{"formula": "Ag₄Al₇", "sg": "C2/m, no. 12", "case": "(001) facet, 13.1 Å thick film", "xc": "BEEF-vdW", "density of states within about 0.2 eV of the Fermi energy [states/eV per atom]": 0.369}
{"formula": "CoPtNiSi₃", "sg": "R3m, no. 160", "xc": "optB88-vdW", "density of states within about 0.2 eV of the Fermi energy [states/eV per atom]": 0.507}
{"formula": "ScTiN", "sg": "Pnma, no. 62", "case": "(010) facet, 9.4 Å thick film", "xc": "DFT-HSE06", "density of states within about 0.2 eV of the Fermi energy [states/eV per atom]": 0.510}
{"formula": "Nb₃IrPt₂", "sg": "P4/mmm, no. 123", "case": "(110) facet, 6.0 Å thick film", "xc": "vdW-DF-C09", "density of states within about 0.2 eV of the Fermi energy [states/eV per atom]": 0.989}